At the DFT (LDA) level, neodymium-doped wurtzite AlN (25% of cation sites) (0 GPa, Al36Nd12N48 quasirandom supercell, single configuration) shows an open-circuit LA velocity along c, vL^D of 7.74 km s⁻¹.